Computed values

W2Te3Se (Pm) by r2SCAN+rVV10 => first moment of the normalized tungsten partial phonon density of states 152 cm⁻¹, first moment of the normalized tellurium partial phonon density of states 132 cm⁻¹, first moment of the normalized selenium partial phonon density of states 185 cm⁻¹
La3MnAlSe7 (P63) by r2SCAN+rVV10 => average on-site force constant of La 103 N/m, average on-site force constant of Mn 63 N/m, average on-site force constant of Al 180 N/m, average on-site force constant of Se 101 N/m
BaSr(CO3)2 (C2/c) by r2SCAN meta-GGA => total (electronic + ionic) dielectric constant 7.4
YPS4 (P-1), at 600 K by r2SCAN+rVV10 => κL along a 1.7 W m⁻¹ K⁻¹, κL,b 1.3 W m⁻¹ K⁻¹, lattice thermal conductivity along the c axis 0.47 W m⁻¹ K⁻¹
Ca2Sb2O7 (Imma), at T = 300 K by r2SCAN meta-GGA => cubic force at classical thermal amplitudes (% of harmonic) 14, 100 × τ_4ph⁻¹/τ_total⁻¹ for heat-carrying modes 20, percentage contribution of tunneling to thermal conductivity 23
In3VO7 (indium vanadium oxide) (Cmcm) by r2SCAN meta-GGA => energy above hull (E_hull) 66 meV atom⁻¹, E_coh per atom 4.91 eV atom⁻¹, ρ 6.40 g/cm3
W2Se3S (P-6m2), at T = 600 K by r2SCAN+rVV10 => κL along a 38 W m⁻¹ K⁻¹, κL,b 38 W m⁻¹ K⁻¹, lattice thermal conductivity along the c axis 0.65 W m⁻¹ K⁻¹
BiVO(PO4) (P-1), at 300 K by r2SCAN+U => wavenumber below which modes carry 50% of the heat in a polycrystal with 100 nm grains 56 cm⁻¹, wavenumber below which modes carry 90% of the heat in a polycrystal with 100 nm grains 214 cm⁻¹
KNbS2 (P63/mmc) by r2SCAN meta-GGA => K root mean square displacement (1D RMSD) at 0 K 0.057 Å, Nb root mean square displacement (1D RMSD) at 0 K 0.033 Å, S root mean square displacement (1D RMSD) at 0 K 0.046 Å
BiSb3Te3S3 (Cm), hole carriers by r2SCAN + spin-orbit coupling (remark: The undoped crystal's own electrons and holes change the coefficient by 10 μV/K or more up to 10¹⁸ per cm³ at 300 K, up to 10¹⁹ at 600 K and up to 10¹⁹ at 900 K, and the second set's often at heavier doping and lower temperature too. Those values, of which some even have their sign reversed, hang on the gap, and on giving electrons and holes the same relaxation time. r2SCAN usually makes a gap too narrow. HSE06 gives these bands a gap of 0.27 eV) => S (600 K, doping 1e+18 cm⁻³) 57 μV K⁻¹, S (600 K, doping 1e+19 cm⁻³) 200 μV K⁻¹, S (600 K, doping 1e+20 cm⁻³) 140 μV K⁻¹, S (600 K, doping 1e+21 cm⁻³) 65 μV K⁻¹
MgCd2ZnO4 (Imma), electrons by HSE06 + spin-orbit coupling => (PF/τ)_max (300 K) 1.9 ×10¹⁰ W/(m K² s), (PF/τ)_max (600 K) 5.4 ×10¹⁰ W/(m K² s), (PF/τ)_max (900 K) 9.7 ×10¹⁰ W/(m K² s)
Sr3Cr2Ge3O12 (Ia-3d), at 300 K by r2SCAN+U => phonon thermal conductivity 8.5 W m⁻¹ K⁻¹, isotopically pure κph 9.3 W m⁻¹ K⁻¹, lattice thermal conductivity κL for 100 nm grains 4.4 W m⁻¹ K⁻¹, lattice thermal diffusivity 3.4 mm²/s, volumetric specific heat at constant volume 2.51 MJ/(m³ K), anharmonic phonon linewidth as a percentage of phonon frequency (weighted by heat capacity) 1.0